Computed values

hexagonal lanthana, defect pair of an yttrium dopant on a lanthanum site and an yttrium dopant on a lanthanum site (Y_La–Y_La), charge -1, spin 1/2, about C1 symmetry, nucleus: La with 7 O at 2.36 to 2.89 Å, 3.73 Å from the atom with the most spin / DD-PBE0 on HSE06 geometries (remark: the defect's images may have set the spin's place; the isotropic part lacks core polarization) / isotropic ¹³⁹La hyperfine coupling a -15.4 MHz / axial ¹³⁹La hyperfine coupling b (A∥ = a + 2b) 3.33 MHz